First-principles data

At the LAK on r²SCAN geometries level, a Zn atom (bonded to 4 O; 3.89 Å from the defect) at interstitial H (charge +1; as a hydroxyl; nearest metals Zn at 2.4 Å, Ga at 2.5 Å, Ga at 2.6 Å, In at 2.8 Å and In at 3.0 Å) in InGaZnO₄ in a low-density amorphous state at 4.75 g/cm³ (remark: such values missed their lab check; a learned potential made the glass; includes a lasting rearrangement of the glass) shows a ⁶⁷Zn quadrupolar coupling constant C_Q of -26.6 MHz.
At the r²SCAN ΔSCF on r²SCAN+rVV10 geometries level, a C atom (bonded to 3 H and C) of intact adsorbed AlH3(NEtMe2) on low-cristobalite SiO₂ (101) facet terminated by single silanols at 4.9/nm² (surface coverage 0.61 nm⁻²) (remark: not checked against measurements) shows a core-level C 1s binding-energy shift (relative to C bonded to 3 H and C in gaseous AlH3(NEtMe2)) of -0.61 eV, an initial-state part of the C 1s shift (relative to C bonded to 3 H and C in gaseous AlH3(NEtMe2)) of 0.11 eV and a final-state (screening) part of the C 1s shift (relative to C bonded to 3 H and C in gaseous AlH3(NEtMe2)) of -0.72 eV.
At the RPBE//r²SCAN+rVV10 level, the reaction Ti(NMe2)4 → Ti(NMe2)3* + NMe2* (dissociative adsorption) on pristine Ru(0001) surface (1.01 nm² simulation cell) (remark: not checked against measurements) shows a binding energy before reaction (negative if bound) of 0.55 eV, a reaction energy relative to the separated reactants of 1.15 eV and a reaction energy relative to the separated reactants, product at the best site found of 0.21 eV.
At the r²SCAN+rVV10 level, a surface Si atom (bonded to 3 Si, and to S of the adsorbate; 0.5 Å below the adsorbate-free surface's top heavy atom) beside intact adsorbed MeSH on clean (100) surface of silicon with p(2×2) ordering of buckled dimers (surface coverage 0.85 nm⁻²) (remark: at best metastable, as a reacted form is lower) shows a shortest Si–Si bond length of 2.36 angstrom, an upper end of the Si–Si bond-length range of 2.41 angstrom and a Si–S bond length to the adsorbate of 2.31 angstrom.
At the DFT (PBEsol) level, the band of the Ge-Si stretch of SiH3 bonded to Ge (one mode per cell) at the reacting site after the step SiH4(g) → SiH3* + H* (at two bonded surface atoms (bare Ge and bare Ge)) on otherwise H-covered Ge(110) (1.4 nm² cell) (remark: the product may have lower forms) shows a harmonic vibrational frequency of 332 cm⁻¹.
At the r²SCAN-D4//PBE0-D3(BJ) level, the gas-phase reaction ZnClI → ZnI + Cl shows a ΔH_diss(298 K) of the bond of 419.4 kJ mol⁻¹.
According to RPBE//rev-vdW-DF2, CH₃C(ads) → CH₂C(ads) + H(ads) on RhAl(110) with mixed Al/Rh termination has a transition-state energy relative to the adsorbed reactant of 0.87 eV.
At the rev-vdW-DF2 level, an adlayer of OH on W(110) (1.14 nm² cell) shows a φ (coverage 12.3 nm⁻²) of 3.64 eV, an average net Bader charge on each adsorbate at 12.3 nm^-2 of -0.60 e, a φ (coverage 14.1 nm⁻²) of 3.56 eV, an average net Bader charge on each adsorbate at 14.1 nm^-2 of -0.59 e, a φ (coverage 14.9 nm⁻²) of 3.68 eV and an average net Bader charge on each adsorbate at 14.9 nm^-2 of -0.58 e.
According to optB88-vdW//r²SCAN+rVV10, the reaction O-H* + MoCl5 → O-MoCl4* + HCl on a-HfO₂ slab with 6.7 surface OH per nm² (1.19 nm² periodic slab model) (remark: r2SCAN+rVV10 missed its lab check on barriers; one patch of a glass that a learned potential made; the saddle may be that of another motion) has a ΔE‡ relative to the separated reactants of -1.88 eV.
According to PBEsol on r²SCAN+rVV10 geometries, 180° domain wall on (100) in ferroelectric orthorhombic Pca2_1 Hf₀.₅Zr₀.₅O₂ with Al substituted for Hf at the wall (with the tetragonal pattern reversed and the polar layers in register, cations ordered in planes that alternate along c, charge -1, defect at (0, 0, 0) of the non-polar parent's cell, one defect per 51 Å² of wall) (remark: not checked against measurements; uncorrected for its images' field, which can attract the wall) has an abs(E_domain 1 − E_domain 2) of the defect of 0.001 eV.
According to r²SCAN on r²SCAN+rVV10 geometries, the adsorbed product of the step ZnEt* → Zn* + Et* (earlier: ZnEt2 dissociates at its bond to Et) on bare Ir(111) surface (surface coverage 0.98 nm⁻²) (remark: the product may have lower forms) has a work function Φ of the adsorbate/substrate system of 4.56 eV.